Compound & Symmetry & System & Theory & Hydrolysis reaction energy ΔE for HF generation [eV per H₂O] \\
\hline
GeSi$_{15}$F$_{64}$ & P-43m, #215 & anion: F & rev-vdW-DF2 & -0.02 \\
AgTa$_{2}$F$_{12}$ & P-1, #2 & anion: F & r²SCAN+D4 & -0.90 \\